DFT results

Calculations on an N dangling bond bonded to two Si, close to the interface of Si3N4 on (001) Si (3.0 Å into the amorphous Si3N4 from interface 1, total charge 0, reaction: N• + H2 → N-H + H) with RPBE + transition-state theory with a kT/h prefactor (remark: one path at one site in one model; the released atom ends up bonded, not free; an end point may not be fully relaxed; not checked against measurements) yield a log10 of the zero-point-corrected reverse rate per second (at 125 °C) of 1.5 and a log10 of the zero-point-corrected reverse rate per second (at 400 °C) of 6.4. Calculations on a neutral niobium vacancy defect (v(Nb)) in Nb2N (space group P-31m, #162) with RPBE on r²SCAN geometries (remark: not checked against measurements) yield a formation energy (against bulk Nb) of 2.66 eV. Calculations on CN* → C* + N* on Al/Co-terminated CoAl(110) with harmonic transition-state theory on rev-vdW-DF2 (remark: this method missed its lab check on barriers) yield a log10 of the forward rate constant in s⁻¹ (200 °C) of -7.9, a log10 of the forward rate constant in s⁻¹ (300 °C) of -4.3, a log10 of the forward rate constant in s⁻¹ (400 °C) of -1.8 and a log10 of the backward rate constant in s⁻¹ (300 °C, per site at unit coverages) of -3.3. Calculations on Rh on Sn's site in alpha-SnO (space group P4/nmm) with DD-RSH-CAM (remark: an unsure finite-size correction; unreliable, as a larger cell changes the relaxation energy greatly; this method missed its lab check on levels) yield a relaxation energy (electron capture at charge 0) of 0.62 eV and a mean phonon energy (electron capture at charge 0) of 57 meV. Calculations on a shorted capacitor of wurtzite Al0.67Sc0.33N (0001) between Ta(111) electrodes (8 cation planes thick, ordered alloy with zigzag chains of the rarer cation, bcc Ta strained to fit the film, single domain) with r²SCAN+rVV10 (remark: not checked against measurements) yield a lower principal strain of the electrode to fit the film (positive if tensile) of 4.8 % and a higher principal strain of the electrode to fit the film (positive if tensile) of 5.3 %. Calculations on the etch step PF3(g) → F (on 1 Ga) + PF2 (on 1 Ga and 1 N) (PF3 breaking its P-F bond) on bare (10-10) surface of GaN (cell area 0.99 nm²) with r²SCAN+rVV10 (remark: not checked against measurements) yield a reaction energy (from the separated reactants to the product) of -2.20 eV. Calculations on the reaction Si-O + H2O → Si-OH + H-O of one molecule with one Si-O bond in BPSG (Si28B6P4O75 model, Si:B:P = 14:3:2) (site selected as typical, Si–O distance 1.64 Å, first shell of 4 O for the attacked Si and 2 Si for the leaving O, Si–O–Si = 128°) with PBE0-D3(BJ) on r²SCAN+rVV10 geometries (remark: the glass is a bond-switching model) yield a calculated gap of the cell at Γ (before the molecule comes) of 7.81 eV, a calculated gap of the cell at Γ (with the molecule beside it, before it reacts) of 7.75 eV and a calculated gap of the cell at Γ (in the product) of 7.72 eV. With DFT-r2SCAN, we obtain for cleavage along the (110) plane of MgF2 (space group P4_2/mnm, #136) (rutile phase, fluorine termination on both faces, cut through a 0.69 Å interlayer gap) a rigid separation energy (at a rigid opening of 0.15 Å) of 0.092 J/m², a rigid separation energy (at a rigid opening of 0.3 Å) of 0.286 J/m², a rigid separation energy (at a rigid opening of 0.4 Å) of 0.433 J/m², a rigid separation energy (at a rigid opening of 0.45 Å) of 0.507 J/m², a rigid separation energy (at a rigid opening of 0.6 Å) of 0.723 J/m² and a rigid separation energy (at a rigid opening of 0.8 Å) of 0.980 J/m². With transition-state theory on optB88-vdW//r²SCAN+rVV10, we obtain for tetrakis(ethylmethylamido)hafnium adsorbed on a full inhibitor layer of aniline (bound by aniline → C6H6N* + ½ H2; 2.0 per nm²), less one molecule per cell, on bare W(110) (1.48 nm² cell, gas at 10 Pa) (remark: not checked against measurements; with estimated vibrations) a log10 of the equilibrium fractional coverage by the intact molecule, ignoring reactions (250 °C) of -3.6. Calculations on randomly placed Co atoms on Si sites in CoSi (space group P213) (12.0 per 100 lattice sites, or 24% of the Si sites, begun with parallel moments) with LDA on PBEsol geometries yield a density of states at the Fermi level of 0.92 states/(eV atom). Calculations on cation-codoped polar orthorhombic HfO2 containing Y (12.5% of cation sites) and Ta (12.5% of cation sites) (at zero stress, one Hf24Y4Ta4O64 SQS realization, spatially uniform switching, roles of polar and spacer layers exchanged) with HSE06 on r²SCAN+rVV10 geometries (remark: another path to the same state is lower) yield a calculated band gap (at the transition state) of 5.8 eV. Calculations on FE ZrO2(111) (Pca2_1) between (111)-oriented aluminum plates with no voltage across them (6 cation layers thick, fcc Al strained to match the film, abrupt interfaces, single domain, polarization referenced to cubic fluorite) with LDA on r²SCAN+rVV10 geometries (remark: the same calculation in r2SCAN+rVV10 missed its lab check; includes any change in the interface's bonding) yield a change in the electron barrier on polarization switching (pointing away from the electrode minus toward it) of -0.12 eV. With rev-vdW-DF2, we obtain for gaseous Ga2(tBu)2(NEtMe)2Cl2 (from the crystal with space group P-421c, 4 formula units per primitive cell, hypothetical packing copied from the Al analogue) a dipole moment of 5.12 D, a mean Ga-Cl bond length of 2.209 Å, a mean Ga-C bond length of 2.011 Å and a mean Ga-N bond length of 2.041 Å. With optB88-vdW//rev-vdW-DF2, we obtain for the reaction CH3C(CH)(CH3)NH2* → CH3C(C)(CH3)NH2* + H* on Ni(111) (remark: not checked against measurements) a reaction energy (each species adsorbed separately) of -0.25 eV. With transition-state theory on rev-vdW-DF2//r²SCAN+rVV10, we obtain for the reaction O-H* + HfCl4 → O-HfCl3* + HCl at a full inhibitor layer of aniline (bound by aniline + OH* → C6H6N* + H2O; 4.3 per nm²) on amorphous InGaZnO4 with 6.9 OH per nm² (1.16 nm² cell, gas at 10 Pa) (remark: not checked against measurements; from a constrained structure, not a true saddle; one patch of a glass that a learned potential made; the slab has a lower form; the top may be a constrained point on the way into the layer; with estimated vibrations) a log10 of the net rate per site in s⁻¹, ignoring competing reactions (150 °C) of -15.4, a log10 of the net rate per site in s⁻¹, ignoring competing reactions (250 °C) of -12.8 and a log10 of the net rate per site in s⁻¹, ignoring competing reactions (350 °C) of -11.1. With HSE06 on r²SCAN geometries, we obtain for an O vacancy holding one H (charge 0; as H on metal; the missing O was bonded to 2 In and 1 Ga; nearest metals In at 2.0 Å, In at 2.1 Å, In at 3.4 Å, In at 3.5 Å and In at 3.7 Å) in indium gallium oxide (amorphous, 3 In per 1 Ga) (remark: not checked against measurements; a learned potential made the glass; this form is never the stable one in HSE06) a standard deviation of the whole ESR pattern from In, Ga and H hyperfine splittings of 316.3 mT, a standard deviation of the whole ESR pattern from In, Ga and H hyperfine splittings (without the nucleus that adds most) of 153.3 mT and a participation ratio of the spin (as a share of a cell of about 180 atoms) of 0.037. Calculations on the chlorine–carbon complex (Cl(O)–C(Al)) in alpha-Al2O3 (charge +2, C1 symmetry, local vibrational mode: the highest of 3, mainly a stretch of O-C) with DFT-r2SCAN yield a share of the mode's kinetic energy (on the defect's C) of 0.74, a share of the mode's kinetic energy (on an O 1.29 Å from the defect's C, the highest in share of 3 such) of 0.17, a share of the mode's kinetic energy (on an O 1.29 Å from the defect's C, the 2nd highest in share of 3 such) of 0.04, a share of the mode's kinetic energy (on an O 1.29 Å from the defect's C, the 3rd highest in share of 3 such) of 0.03 and an angle of the motion from the c axis (for the defect's C) of 89 degrees. With HSE06 (partly with r²SCAN force constants) + T-matrix and Boltzmann transport, we obtain for Ge on Be's site in wurtzite BeO (space group P63mc) (charge +2, no free-carrier scattering, 1e20 defects/cm³, averaged over directions) (remark: the same calculation in r2SCAN missed its lab check on dopants that give free carriers; the defect's scattering is probably a little low) a lattice thermal conductivity at 300 K (with only the defect's force-constant change) of 238 W/(m K). Calculations on an ordered monolayer of the phosphonic acid C4H11O3P (R-PO(OH)2 → RPO3* + H2, R = butyl) on bare TiN(100) surface (grafting density 4.48 molecules/nm², 2 per simulation cell) with optB88-vdW on rev-vdW-DF2 geometries (remark: this kind of calculation missed its lab check; such changes were mostly too negative; noisy by about 0.05 eV) yield a change in work function on coating of 1.84 eV. Calculations on a top Hf atom (originally bonded to 6 F) carrying 2 Br (the surface has 2 F fewer) on HfF4(100) slab (1.52 nm² supercell) with r²SCAN+rVV10 (remark: a state may be metastable) yield a Bader charge of the Hf atom of 2.69 e, a total Bader charge of the ligands of -1.12 e, an outward displacement of the Hf atom of 0.08 Å, a length of the Hf atom's shortest bond to the surface of 2.10 Å and a number of the Hf atom's remaining bonds to the surface of 5. Calculations on an In atom (with a share of the trapped electrons; neighbours O at 2.08, 2.11 and 2.14 Å; nearest metal In at 2.76 Å; 1.56 Å from the defect) at an O vacancy holding one H (charge -1; as H on metal; the missing O was bonded to 2 In and 1 Zn; nearest metals In at 1.6 Å, In at 2.1 Å, In at 2.2 Å, Zn at 2.6 Å and Zn at 3.1 Å) in amorphous mixed oxide of indium, gallium and zinc in the atomic proportions 3:1:1 with HSE06 on r²SCAN geometries (remark: such values missed their lab check, which had only other elements; a learned potential made the glass; it may ionize in a larger cell; metals trap two of the electrons, and in HSE06 such forms are almost never as stable as charge +1) yield a quadrupole coupling C_Q of ¹¹⁵In of 296 MHz and a field-gradient asymmetry η of 0.76. Calculations on a tantalum interstitial (Ta(i)) in monoclinic HfO2 (spin state with total moment 1 μB for defect charge +4 and 0 μB for defect charge +3) with DFT-HSE06 (remark: the spin is unsure; an unsure charge correction; such energies were too low in their lab check) yield a vertical emission energy if radiative (electron capture at charge +4) of 1.87 eV and a vertical photoionization energy (electron release from charge +3) of 3.43 eV. Calculations on cerium on the molybdenum site (Ce(Mo)) in 2H-MoS2 with r²SCAN+rVV10 with HSE06 band edges (remark: not checked against measurements) yield a zero phonon line (hole capture at charge -2) of 0.80 eV, a relaxation energy (hole capture at charge -2) of 0.01 eV and an emission width at 300 K (hole capture at charge -2) of 0.06 eV. Calculations on the reaction CH3C(O)OOH + Si(OH)(SiH3)3 → CH3COOH + Si(OH)(SiH3)2(OSiH3) in aqueous solution (1 molar in pure water, molecules treated as undissociated, explicit solvent omitted) with DLPNO-CCSD(T)/CBS//B3LYP-D4 plus ωB97M-V/SMD solvation (remark: checked against only a few measurements) yield a Gibbs energy of reaction at 25 °C of -526.4 kJ/mol. With transition-state theory on r²SCAN+rVV10, we obtain for MoO2Cl2 adsorbed on a full inhibitor layer of acetylacetone (enol) (bound by Hacac → C5H7O2* + ½ H2; 2.4 per nm²), less one molecule per cell, on bare Pt(111) (1.67 nm² cell, gas at 10 Pa) (remark: not checked against measurements; with estimated vibrations) a log10 of the equilibrium fractional coverage by the intact molecule, ignoring reactions (400 °C) of -0.1. Calculations on the nitrogen–carbon complex (N(O)–C(O)) in beta-Ga2O3 (space group C2/m, #12) (charge 0, spin 1/2, on the O site with 3 Ga at a mean 1.87 Å and the O site with 3 Ga at a mean 1.87 Å, about Cs symmetry, nucleus: Ga with 3 O at 1.83 to 1.84 Å and 1 N at 1.97 Å, 2.75 Å from the atom with the most spin, mean of 2 alike) with DFT-HSE06 (remark: this charge is never the stable one) yield a quadrupole coupling eQVzz/h of ⁶⁹Ga of -19.0 MHz, a field-gradient asymmetry η of 0.69, a net spin on the atom (in its Voronoi cell) of 0.024 electrons, a net s spin on the atom (in its PAW sphere) of 0.009 electrons, a net p spin on the atom (in its PAW sphere) of 0.017 electrons and a net d spin on the atom (in its PAW sphere) of 0.004 electrons. Calculations on the reaction O-[C4H12NSi]* + Ru(EtCp)2 → O-Ru(EtCp)* + [C4H12NSi]EtCp (Ru(EtCp)2 = bis(ethylcyclopentadienyl)ruthenium) at a full inhibitor layer of bis(dimethylamino)dimethylsilane (bound by SiMe2(NMe2)2 + H* → SiC4H12N* + C2H7N; 2.1 per nm²), less one molecule per cell, on amorphous SiO2 with 4.1×10¹⁴ OH/cm² (10 Pa gas pressure, 1.45 nm² cell) with transition-state theory on ωB97M-V//r²SCAN+rVV10 (remark: not checked against measurements; a higher saddle may lie on the way; an unconfirmed saddle; one patch of a glass that a learned potential made; the reference layer relaxed to a lower form; the slab has a lower form; with estimated vibrations) yield a log10 of the net rate per site in s⁻¹, ignoring competing reactions (150 °C) of -40.8, a log10 of the net rate per site in s⁻¹, ignoring competing reactions (250 °C) of -33.7 and a log10 of the net rate per site in s⁻¹, ignoring competing reactions (350 °C) of -28.8. Calculations on the reaction WCl5 → WCl4* + Cl* (with one of the surface's O pulled off it and onto the W, so that the unit has no bond to the surface) on Cu native-oxide surrogate, Cu2O(100) with 5.6 bridging OH per square nanometer (surface cell area 1.43 nm²) with rev-vdW-DF2//r²SCAN+rVV10 (remark: not checked against measurements; other bonds change too) yield a reaction energy (from the separated reactants to the adsorbed products) of -1.98 eV. With r²SCAN-D4//ωB97X-D3(BJ), we obtain for the gas-phase ion-pair formation e⁻ + SnMe3(NC4H8) → SnMe3⁻ + NC4H8⁺ (rearranged) + e⁻ (ligand: pyrrolidino) (remark: not checked against measurements) a thermochemical threshold energy at 0 K of 6.27 eV. Calculations on Hf2Ni (space group I4/mcm) (r2SCAN structure) with LAK + Boltzmann transport with a constant mean free path (remark: the same calculation in r2SCAN missed its lab check; a component's sign depends on the scattering that is assumed) yield an ordinary weak-field Hall coefficient at 295 K (negative if electron-like) (field along a) of 6.28 ×10⁻¹⁰ m³/C, an ordinary weak-field Hall coefficient at 295 K (negative if electron-like) (field along c) of 10.3 ×10⁻¹⁰ m³/C and an ordinary weak-field Hall coefficient at 295 K (negative if electron-like) (averaged over directions) of 7.61 ×10⁻¹⁰ m³/C. Calculations on the gas-phase ion-pair formation e⁻ + Se(tBu)Cl → SeCl⁻ + tBu⁺ + e⁻ with B2GP-PLYP-D3(BJ)//ωB97X-D3(BJ) (remark: not checked against measurements) yield a thermochemical threshold energy at 0 K of 6.86 eV. Calculations on a Cl atom (bonded to 3 Y of the surface) of reacted MoO2Cl2 (split into ClMoO2 (on O and Y) and Cl (on Y)) on bare bixbyite Y2O3(111) (coverage 0.52 per nm²) with PBEsol ΔSCF on r²SCAN+rVV10 geometries (remark: its lab check passed, but had no case like this; other products may be lower) yield a core-level Cl 2p3/2 binding energy (from the vacuum level of the adsorbate-free surface, calibrated to one measured line) of 203.23 eV.